First-principles data

- the reaction cyclo[CCHCHCHCH]* → cyclo[CCCHCHCH]* + H* on Al-terminated Al3Ti(110): RPBE//rev-vdW-DF2 (remark: not checked against measurements) ΔE of reaction with adsorbates at infinite separation 0.19 eV
- the reaction AlCl* + H* → Al* + HCl* on Co(0001): RPBE//rev-vdW-DF2 (remark: this method puts whole depositions too far uphill) ΔE of reaction with adsorbates at infinite separation 2.50 eV
- CH$_3$CH$_2$CH$_3$* → CH$_3$CH$_2$CH$_2$* + H* on Cu(111): optB88-vdW//rev-vdW-DF2 (remark: not checked against measurements) ΔE of reaction with adsorbates at infinite separation 1.04 eV
- the reaction Al(N(CH3)2)F2* → AlF2* + N(CH3)2* on Al/Co-terminated CoAl(110): r²SCAN+rVV10//rev-vdW-DF2 (remark: this method puts whole depositions too far uphill; the slab's lower magnetic state isn't used) ΔE of reaction with adsorbates at infinite separation 0.14 eV
- non-crystalline Al$_2$O$_3$ with 7.2 surface OH groups per square nanometer, reaction O-H* + Mo(MeCp)(CO)2(NO) → O-Mo(CO)2(NO)* + MeCpH (Mo(MeCp)(CO)2(NO) = dicarbonyl(methylcyclopentadienyl)(nitrosyl)molybdenum) at a full inhibitor layer of bis(dimethylamino)dimethylsilane (bound by SiMe2(NMe2)2 + H* → SiC4H12N* + C2H7N; 1.8 per nm²), supercell area of 1.11 nm²: rev-vdW-DF2//r²SCAN+rVV10 (remark: not checked against measurements; one patch of a glass that a learned potential made; the slab has a lower form) energy change of reaction from isolated reactants to adsorbed products 1.69 eV, E(separated products) − E(separated reactants) 1.07 eV
- otherwise H-covered 4H-SiC(000-1), reaction Cl* + H* → HCl(g) (recombinative desorption) at two neighbouring top atoms (C-Cl and C-H), 0.98 nm² cell: rev-vdW-DF2//r²SCAN+rVV10 (remark: not checked against measurements) E$_{rxn}$ to fully separated products 3.61 eV
- CHNH(a) → CNH(a) + H(a) on the Al-terminated (100) face of RuAl: RPBE//rev-vdW-DF2 (remark: not checked against measurements) ΔE of reaction with adsorbates at infinite separation 0.83 eV
- unpassivated Si(100) surface, p(2×2) reconstruction with buckled dimers, etch step (*Si)2(*SiF)SiF → (*Si)2SiF2 + *Si (F moving from its neighbour; once the site has reacted with 1 F2), cell area 1.18 nm²: RPBE//r²SCAN+rVV10 (remark: not checked against measurements) reaction energy 1.54 eV
- reaction CH$_3$N(CH$_3$)CH$_2$CHN(CH$_3$)CH$_3$* + O* → CH$_3$N(CH$_3$)CH$_2$CN(CH$_3$)CH$_3$* + OH* on the Ni(111) surface: r²SCAN+rVV10//rev-vdW-DF2 (remark: not checked against measurements) ΔE of reaction with adsorbates at infinite separation -0.22 eV
- reaction N$_2$H$_4$* + O* → NH$_2$NH* + OH* on the Ru(10-11) surface: RPBE//rev-vdW-DF2 (remark: not checked against measurements) ΔE of reaction with adsorbates at infinite separation -0.11 eV
- the reaction Rh(C2H5)(PF3)2* → Rh(C2H4)(PF3)2* + H* on Rh(111): rev-vdW-DF2 (remark: this method puts whole depositions too far uphill) ΔE of reaction with adsorbates at infinite separation -0.28 eV
- BH$_2$N(CH$_3$)$_2$* → N(CH$_3$)$_2$* + BH$_2$* on Mo(111): RPBE//rev-vdW-DF2 (remark: not checked against measurements) ΔE of reaction with adsorbates at infinite separation -0.26 eV
- amorphous phase of MgSiO$_3$, reaction Mg-O + HF → Mg-F + H-O of one molecule with one Mg-O bond, min. found across such bonds: rev-vdW-DF2 on r²SCAN+rVV10 geometries (remark: the same calculation in r2SCAN+rVV10 missed its lab check on reaction energies; a learned potential made the glass; the search is unsure in glasses with a metal) reaction energy ΔE referenced to the isolated molecule and the bare glass, negative if favorable -1.63 eV
- ligand dissociation step *Al(N(CH$_3$)$_2$)3 → *Al(N(CH$_3$)$_2$)2 + *N(CH$_3$)$_2$ over the Al–Ni-terminated NiAl (110) facet: r²SCAN+rVV10//rev-vdW-DF2 (remark: this method puts whole depositions too far uphill) ΔE of reaction with adsorbates at infinite separation 0.35 eV
- amorphous SiO2 with 4.1 OH per nm², carrying the product of O-H* + Mo(C6H6)2 → O-Mo(C6H6)(C6H6·H)*, reaction Mo(C6H6)(C6H6·H)* + H2 → Mo(C6H6·H)(H2)* + C6H6 (with further changes of bonds, with the co-reactant's H-H bond parted), supercell area of 1.45 nm²: ωB97M-V//r²SCAN+rVV10 (remark: not checked against measurements; one patch of a glass that a learned potential made; other bonds change too; the precursor's own reaction is doubtful; the slab has a lower form) E(separated products) − E(separated reactants) 0.99 eV
- clean (100) surface of TiN, reaction [C2H3O2]* + Mo(C6H6)2 → [C2H3O2]Mo(C6H6)* + C6H6 at a full inhibitor layer of acetic acid (bound by AcOH → C2H3O2* + ½ H2; 5.6 per nm²), less one molecule per cell,, supercell area of 1.78 nm²: optB88-vdW//r²SCAN+rVV10 (remark: not checked against measurements; a structure isn't fully relaxed) E(separated products) − E(separated reactants) -0.93 eV
- reaction Ta((CH3)3CN)(N(CH3)2)(NH)* → Ta((CH3)3CN)(N(CH3)2)N* + H* on N-terminated ε-TaN(10-11): r²SCAN+rVV10//rev-vdW-DF2 (remark: this method puts whole depositions too far uphill) ΔE of reaction with adsorbates at infinite separation -0.57 eV
- BN(a) → B(a) + N(a) dissociation step on the Ir(211) facet: r²SCAN+rVV10//rev-vdW-DF2 (remark: not checked against measurements) ΔE of reaction with adsorbates at infinite separation -0.16 eV
- otherwise clean InN(10-10), reaction Mg(C5H5)2(g) + NH2* → NH(MgC5H5)* + C5H6(g) (exchange with a surface group; the two bonds swap partners) at a surface In atom, a neighbouring N bears H, 1.61 nm² cell: RPBE//r²SCAN+rVV10 (remark: not checked against measurements; the surface rearranged as it relaxed) E(separated products) − E(separated reactants) 0.10 eV, pre-desorption reaction energy, from separated reactants to adsorbed products 0.14 eV, desorption energy of the gas-phase product -0.04 eV
- amorphous Si3N4 with 4.3 NH2 and 4.3 NH per nm², reaction [C6H5S]* + MoCl5 → Cl* + [C6H5S]MoCl4 at a full inhibitor layer of benzenethiol (bound by PhSH + NH2* → C6H5S* + NH3; 3.4 per nm²), 1.16 nm² cell: HSE06-D3(BJ)//r²SCAN+rVV10 (remark: not checked against measurements; its edge-sharing tetrahedra may be unusually reactive; one patch of a glass that a learned potential made; the slab has a lower form) energy change of reaction from isolated reactants to adsorbed products -1.14 eV, E(separated products) − E(separated reactants) -0.07 eV
- amorphous SiCN:H dielectric whose H atomic fraction is 39% (represented by Si$_{36}$N$_{22}$C$_{28}$H$_{54}$), reaction Si-H + HF → Si-F + H2 of one molecule with one Si-H bond, 3 typical bonds, averaged: r²SCAN+rVV10 (remark: this method missed its lab check on reaction energies; the glass is a bond-switching model) reaction energy E$_{rxn}$ (w.r.t. the isolated molecule and bare glass, by-product outgassed, negative if downhill) -1.54 eV
- CH$_2$CH$_2$I* → CH$_2$ICH* + H* on W(110): optB88-vdW//rev-vdW-DF2 (remark: not checked against measurements) ΔE of reaction with adsorbates at infinite separation -0.24 eV
- the reaction CH3OH* → CH3* + OH* on Si-terminated CoSi2(111): optB88-vdW//rev-vdW-DF2 (remark: not checked against measurements) ΔE of reaction with adsorbates at infinite separation -1.25 eV
- amorphous SiOCN with 11 at.% H (Si$_{40}$O$_{40}$N$_{18}$C$_{10}$H$_{14}$ model), reaction Si-N + HF → Si-F + H-N of one molecule with one Si-N bond, attack at Si bearing 2 O and 2 N, one 1.72 Å bond chosen as representative, leaving N attached to 3 Si with its other bonds 118° and 118° from it: r²SCAN+rVV10 (remark: this method missed its lab check on reaction energies; the glass is a bond-switching model; the attacked bond doesn't fully break) reaction energy ΔE referenced to the isolated molecule and the bare glass, negative if favorable 0.68 eV